Simulation summary

Y₂TeO₆(112) [P2₁2₁2₁] by r2SCAN => γ_surf 1.22 J/m²
SrZrO3 [Cmcm], (100) surface by r2SCAN => γ_surf 1.25 J/m²
NdCs₂P₅O₁₅(100) [Cc] by r2SCAN => γ_surf 0.65 J/m²
BaBi2O4 [C2/m], (100) surface by r2SCAN => γ_surf 0.06 J/m²
CaZn11 [I41/amd], (001) surface by r2SCAN => γ_surf 1.13 J/m²
Ti4GeSi7 [I212121], (012) surface by r2SCAN => γ_surf 1.85 J/m²
La₂H₃O(111) [Pn3̄m] by r2SCAN+rVV10 => γ_surf 0.68 J/m²
Ru₃Mg₂O₈(110) [C2/m] by r2SCAN (remark: may be polar) => γ_surf 1.30 J/m²
RuMnSr₂O₆(211) [I4/m] by r2SCAN => γ_surf 1.31 J/m²
NaLiTe [Pnma], (013) surface by r2SCAN+rVV10 => γ_surf 0.49 J/m²
CoLi₄TeO₆(001) [C2] by r2SCAN => γ_surf 0.89 J/m²
Zr₆ON₂(001) [Pnnm] by r2SCAN => γ_surf 1.94 J/m²